Computed values

Ta2AlC MAX phase (space group P63/mmc, no. 194), Hf substituting for Ta (Hf_Ta), on 1 of 16 sublattice sites | BEEF-vdW | DOS within ~0.4 eV of E_F 0.309 states/eV per atom
(010)-oriented Zr2S3 surface (space group C2/m, no. 12), 16.1 Å slab | DFT (LDA) | DOS within ~0.2 eV of E_F 0.425 states/eV per atom
D024 TiPt3 (space group P63/mmc, no. 194), Bi substituting for Pt (Bi_Pt) (site 1 of 2), on 1 of 24 sublattice sites | DFT (r2SCAN) | DOS within ~0.4 eV of E_F 0.578 states/eV per atom
SnWSe4 (space group P2/m) | rVV10 | volume per atom 25.2 A^3/atom
stillwellite-type SrBPO5 (space group P3221) | revTPSS (remark: doubtful: it includes the strain energy of another functional's geometry) | heat of formation -2.68 eV per atom
(001)-oriented La2NTe surface (space group P4/nmm, no. 129), 9.3 Å slab | DFT (r2SCAN) | surface energy 0.36 J/m2
RuCoCu2 (space group P4/mmm), (110) surface, 3.5 Å film | PBEsol+SOC | workfunction 4.78 eV
C54 TiSi2, vanadium substituting for Si, on 1 of 24 sublattice sites | DFT (r2SCAN) | DOS within ~0.4 eV of E_F 0.419 states/eV per atom
Zr2C, (001) film, ~9 Å thick, outermost Zr replaced by V | DFT-PBEsol | average nearest-neighbour interatomic distance 2.099 angstrom | thickness between the outermost atoms 6.595 angstrom | substituent–host nearest-neighbor distance in the film 1.968 angstrom
(100)-oriented Pb2CdSeTe2 surface (space group Imm2, no. 44), 8.7 Å slab | vdW-DF2 | calculated smallest direct gap 0.892 eV
La2AlSi (space group P21/m), (100) surface, 5.8 Å film | hybrid DFT (HSE06) | calculated band gap E_g 0.00 eV
MnFe2Al3 (space group P4/mmm), (101) surface, 5.4 Å film | N12 | workfunction 3.99 eV
Sc5RhGa4 (space group P4/mmm) | MACE-MPA-0 (machine-learned potential) | volume per atom 18.6 A^3/atom
V5S8 (space group C2/m, no. 12), Li substituting for vanadium (Li_V) (site 1 of 3), on 1 of 10 sublattice sites | MACE-MPA-0 (machine-learned potential) | substitutional energy 0.05 eV
(10-11)-oriented Ti2Cr2C3 surface (space group R-3m, no. 166), 10.1 Å slab | DFT-PBEsol | surface energy 3.21 J/m2
Co2NiCu3 (space group P3m1, no. 156) | SevenNet-0 (machine-learned potential) | lowest q = 0 optical phonon frequency ν_opt (minus sign if imaginary) 43.28 cm⁻¹
V3Mo3B4 (space group C2), Mn substituting for V (12-fold site), 1 in 9 | hybrid DFT (HSE06) (remark: doubtful: it includes the strain energy of another functional's geometry) | substitutional energy 1.14 eV
PuBr3-type NdBr3, sheet, layer count 1 | r²SCAN+D3(BJ) | calculated band gap E_g 1.07 eV
(110)-oriented ScRhCuAl surface (space group F-43m, no. 216), 8.7 Å slab | DFT (r2SCAN) | workfunction 3.97 eV
ZrTa5Ru6 (space group P2/m), (001) surface, 20.4 Å film | r²SCAN+SOC (remark: doubtful: it includes the strain energy of another functional's geometry) | surface energy 2.33 J/m2
Ti3Se2 (space group I4/mmm, no. 139), sheet, layer count 1 | r²SCAN+D3(BJ) | DOS within ~0.2 eV of E_F 0.412 states/eV per atom
(001)-oriented La2NiAgZn surface (space group P21/m, no. 11), 13.8 Å slab | DFT (r2SCAN) | average nearest-neighbour interatomic distance 2.663 angstrom | extent of the slab's atomic coordinates along the surface normal 11.87 angstrom | minimum atomic pair distance r_min 2.400 angstrom
NaHgSe (space group C2/m, no. 12) | r²SCAN-L | hole effective mass m_h* harmonically averaged over directions 0.625 m_e
Mg4Cu2Zn (space group R-3m) | PET-OMAD-S (machine-learned potential) | volume per atom 17.3 A^3/atom